Zr4GaGe (space group P4/mcc) / DFT-r2SCAN / principal component of the electric field gradient at the zirconium site: 6.01 ×10²¹ V/m² / electric field gradient asymmetry η at the zirconium nucleus: 0.18 / magnitude of C_Q(Zr): 25.6 MHz / highest zero-field quadrupole resonance frequency of the Zr nuclei: 7.63 MHz / principal component of the electric field gradient at the gallium site: 7.01 ×10²¹ V/m² / electric field gradient asymmetry η at the gallium nucleus: 0.00
SrSn4(PO4)6 (space group R-3) / DFT-r2SCAN / distance to the convex hull: 0.0 meV/atom / cohesive energy per atom: 5.29 eV/atom / crystallographic density D_x: 4.02 g/cm^3 / heat of formation with spin-orbit effects included: -2.336 eV/atom
CeIr2Si (space group I41/amd) / DFT-r2SCAN / d ln μ/d ln V of the magnetic moment μ: 2.20 / bulk modulus of elasticity: 169 GPa
Sc6CuAg5 (space group Immm) / DFT-r2SCAN / shortest Sc–Cu bond length: 2.86 Å / shortest Sc–Ag bond length: 2.90 Å